Computed values

Calculations on hexagonal Ca6AlN5 (No. 193) with r2SCAN (remark: without LO-TO splitting) yield a highest optical phonon frequency at Γ of 789 cm⁻¹.
With HSE06+SOC, we obtain for valence-band holes in beta-Na3AlF6 (No. 71) a maximum S²σ/τ at 300 K of 30 ×10¹⁰ W/(m K² s), a maximum S²σ/τ at 600 K of 37 ×10¹⁰ W/(m K² s) and a maximum S²σ/τ at 900 K of 37 ×10¹⁰ W/(m K² s).
With r2SCAN+SOC, we obtain for electrons in the conduction band of monoclinic Cu2Ga2Te3Se (No. 5) (remark: The undoped crystal's own electrons and holes change the coefficient by 10 μV/K or more up to 10¹⁸ per cm³ at 900 K, and the second set's often at heavier doping and lower temperature too. Those values hang on the gap, and on giving electrons and holes the same relaxation time. r2SCAN usually makes a gap too narrow. HSE06 gives these bands a gap of 1.19 eV) a Seebeck coefficient S at T = 600 K and doping concentration 1e+18 cm⁻³ of -363 μV K⁻¹, a Seebeck coefficient S at T = 600 K and doping concentration 1e+19 cm⁻³ of -217 μV K⁻¹ and a Seebeck coefficient S at T = 600 K and doping concentration 1e+20 cm⁻³ of -124 μV K⁻¹.
Calculations on tetragonal MgCdGe2As4 (No. 82) with r2SCAN+rVV10 yield a specific heat capacity at constant volume cV (T = 298 K) of 0.319 J/g·K.